Computed values

Crystal	System	Theory	Remark	Result
bare (110) face of tungsten	reaction Mo(MeCp)(CO)2(NO) → O* + C8H7MoNO2* (Mo(MeCp)(CO)2(NO) = dicarbonyl(methylcyclopentadienyl)(nitrosyl)molybdenum) at a full inhibitor layer of butanethiol (bound by BuSH → C4H9S* + ½ H2; 6.1 per nm²), less one molecule per cell,, slab cell with a surface area of 1.48 nm²	optB88-vdW//r2SCAN+rVV10	not checked against measurements; from a constrained structure, not a true saddle; the inhibitors move aside, over an unknown barrier; the reference layer relaxed to a lower form; the top may be a constrained point on the way into the layer	ΔETS (vs. separated reactants) 1.18 eV
amorphous HfO2 with 6.7×10¹⁴ OH/cm²	HfCl4 adsorbed on a full inhibitor layer of benzotriazole (bound by benzotriazole + OH* → C6H4N3* + H2O; 4.2 per nm²), less one molecule per cell,, 1.19 nm² supercell, gas pressure 10 Pa	transition-state theory on HSE06-D3(BJ)//r2SCAN+rVV10	not checked against measurements; it binds more strongly between the inhibitors; one patch of a glass that a learned potential made; rates may be too high at low temperature; with estimated vibrations	log10 of the equilibrium fractional coverage by the intact molecule at 250 °C, ignoring reactions -4.2
bare TiN(100) slab	reaction RuCpEt(CO)2 → Ru(C5H5)(CO)2* + Et* (RuCpEt(CO)2 = dicarbonyl(cyclopentadienyl)(ethyl)ruthenium) at a full inhibitor layer of butanethiol (bound by BuSH → C4H9S* + ½ H2; 5.6 per nm²), less one molecule per cell,, 1.78 nm² supercell, gas pressure 10 Pa	transition-state theory on rev-vdW-DF2//r2SCAN+rVV10	not checked against measurements; from a constrained structure, not a true saddle; its electronic state is in doubt; the inhibitors move aside, over an unknown barrier; the reference layer relaxed to a lower form; with estimated vibrations	log10 of the rate constant from the adsorbed state in s⁻¹ at 250 °C -25.4
disordered RuO2/Ru(0001) with 3.8 OH nm⁻², a stand-in for ruthenium's native oxide	reaction [C4H9S]* + Hf(NMe2)4 → NMe2* + [C4H9S]Hf(NMe2)3 (Hf(NMe2)4 = tetrakis(dimethylamido)hafnium) at a full inhibitor layer of butanethiol (bound by BuSH + OH* → C4H9S* + H2O; 3.8 per nm²), 1.57 nm² supercell, gas pressure 10 Pa	transition-state theory on optB88-vdW//r2SCAN+rVV10	not checked against measurements; from a constrained structure, not a true saddle; its electronic state is in doubt; one patch of a glass that a learned potential made; the separated products may be too high; with estimated vibrations	log10(net TOF / s⁻¹) at 150 °C, without competing reactions -11.2; log10(net TOF / s⁻¹) at 250 °C, without competing reactions -10.0; log10(net TOF / s⁻¹) at 350 °C, without competing reactions -9.3